DFT results

We ran PBEsol on B4 CaO with 8 Be_Ca per 16 f.u. (1 SQS cell, stress = 0) (remark: not checked against measurements; the rock-salt cell is probably only metastable; the rock-salt cell is partly reconstructed; the wurtzite cell is probably only metastable; the wurtzite cell's phonons weren't tested) and found that its energy relative to rock salt is -26.7 meV per formula unit.